Task: estimate the GW (G₀W₀@PBE) result for cubic TiPtGe in #216 (keeping the HfPtGe lattice).
Answer: theoretical smallest valence-to-conduction band gap at the same k-point 1.592 eV